Calculated properties

r²SCAN on r²SCAN+rVV10 geometries predicts that a C atom (in CH3; bonded to 3 H, and to Si of the surface) of reacted AlMe3 (split into C2H6AlCl (with Cl from the slab, on Cl) and CH3 (on Si)) on Si0.5Ge0.5(100)-(2×1), with one Cl on each dimer atom (coverage 0.82 per nm²) (remark: one random arrangement of the alloy; other products may be lower) has a Bader effective charge of carbon in the ground state of -0.73 e, a Bader charge on C in the core-hole state, including the charge of the hole of -1.46 e and an adsorbate's uptake of Bader electrons in response to core ionisation (overstates the charge transfer) of 0.30. r²SCAN on r²SCAN+rVV10 geometries gives a C atom (in C6H18N3Ti; bonded to 3 H and N; one of 6 alike) of the adsorbed product of the step O-H* + Ti(NMe2)4 → O-Ti(NMe2)3* + HNMe2 on bixbyite (Ia-3) Y<sub>2</sub>O<sub>3</sub> with a hydroxylated (111) face carrying bridging OH at an areal density of 3.1 nm⁻² (at a coverage of 0.52/nm²) (remark: the product may have lower forms) a Bader effective charge of carbon in the ground state of 0.33 e, a Bader charge on C in the core-hole state, including the charge of the hole of -0.79 e, an adsorbate's uptake of Bader electrons in response to core ionisation (overstates the charge transfer) of 0.15 and an initial-state ΔBE(C 1s) range across like atoms (max − min) of 0.76 eV.